- Ti4MnSe8 (space group I-4m2), neutral manganese antisite on the titanium site (MnTi), 26-atom supercell: PBEsol+DMFT max. long-lived d moment (PM state) 4.315 μ_B, max. d-shell μ_inst 4.379 μ_B
- Pd4Zn2SnGe (space group P4/mmm), lithium replacing zinc (LiZn) (8-fold site), on 1 of 8 sublattice sites: SOGGA near-Fermi-level density of states (DOS, window half-width ≈ 0.4 eV) 0.404 states/eV per atom
- In2Te (space group P-3m1), (0001) slab, slab thickness = 22.1 Å: WC (remark: doubtful: it includes the strain energy of another functional's geometry) surface energy γ 0.40 J/m²
- CsInBr3 (space group I4/mmm), cadmium replacing indium (CdIn) (site 1 of 2), on 1 of 6 sublattice sites: DFT (LDA) theoretical E_LUMO − E_HOMO 0.000 eV